Simulation summary

With PET-OMat-S (machine-learned potential), we obtain for Fe3Ni12Pd (space group P4/mmm) a c44 of 124.9 GPa, a νH of 0.283, a longitudinal sound speed in the polycrystalline material of 5.766 km s⁻¹, a transverse acoustic velocity vT in polycrystalline form of 3.170 km s⁻¹ and a Debye temperature from elastic wave velocities of 469.5 K.
With MACE-MPA-0 (machine-learned potential), we obtain for Mg7CuO8 (space group P4/mmm) a c44 of 119.0 GPa, a νH of 0.236, a longitudinal sound speed in the polycrystalline material of 8.636 km s⁻¹, a transverse acoustic velocity vT in polycrystalline form of 5.074 km s⁻¹ and a Debye temperature from elastic wave velocities of 786.3 K.